PBEsol run on CoFe, (001)-oriented film, ~8 Å thick ({110} of the parent cubic lattice), outermost Fe replaced by Ru finished: net moment = 1.84 μB per atom
PBE run on LiSrTiH6 in F-43m, V substituting for Ti, 1 in 4 (remark: doubtful: it includes the strain energy of another functional's geometry) finished: substitution energy = 0.17 eV
r2SCAN run on scheelite-type zirconium germanate, neutral V_Zr center, 24 atoms/cell (remark: doubtful) finished: net spin moment of the cell = 4.001 μB, largest spin moment on one atom = 0.660 μB
PBEsol run on (1 0 0) In₂GaNSb₂ surface in I4̄m2, thickness t = 4.1 Å finished: mean distance to the nearest neighbour = 2.345 Å, distance between the film's outermost nuclei = 4.453 Å, shortest distance between two atoms = 2.044 Å
PET-OMat-S (machine-learned potential) run on Ga3Li in R-3m, neutral Ga-on-Li antisite, under -1.6% of biaxial strain in the (111) plane, 36-atom cell, Ga-rich finished: defect formation energy = 0.49 eV
PBE run on lutetium dihydride, (111)-oriented film, thickness ~14 Å, N replacing the outermost H atoms finished: work function = 6.19 eV
BLYP run on (0 0 1) indium(I) iodide surface in Cmcm, thickness t = 7.0 Å (remark: doubtful: it includes the strain energy of another functional's geometry) finished: surface energy = -0.02 J/m²
PBE run on TiTaW2 in Cmm2, (010) surface, 9.0 Å film finished: work function = 4.73 eV